Calculated properties

DFT-r2SCAN gives tetragonal Fr₂AmF₈ (space group I4/mmm) a mn* parallel to the (001) plane of 19 mₑ and a me* along c of 16 mₑ. DFT-r2SCAN gives YAg2ScSe4 (space group P2/m) a computed Eg^dir of 1.55 eV. r2SCAN+rVV10 gives C9H15F3O3 (space group P63) a valence-band separation Ev1 − Ev2 of 0.00 eV. r2SCAN+U+rVV10 gives BiCu3O2(SeO3)2Br (space group Pmmn) a computed band gap Eg of 1.6 eV.